Simulation summary

We ran r2SCAN on F on O's site next to interstitial H in monoclinic ZrO2 in P21/c (charge 0, on the O site with 3 Zr at 2.05 to 2.16 Å) (remark: such values missed their lab check, which had only other elements) and found that its initial-state Zr 3d binding-energy shift from the perfect crystal (one atom 1.8 Å from the defect's centre) is 0.08 eV, its initial-state Zr 3d binding-energy shift from the perfect crystal (one atom 2.5 Å from the defect's centre) is 0.26 eV, its initial-state Zr 3d binding-energy shift from the perfect crystal (one atom 2.6 Å from the defect's centre) is 0.26 eV, its initial-state Zr 3d binding-energy shift from the perfect crystal (one atom 3.0 Å from the defect's centre) is -0.07 eV, its initial-state Zr 3d binding-energy shift from the perfect crystal (one atom 3.1 Å from the defect's centre) is 0.05 eV and its initial-state Zr 3d binding-energy shift from the perfect crystal (one atom 4.7 Å from the defect's centre) is -0.22 eV.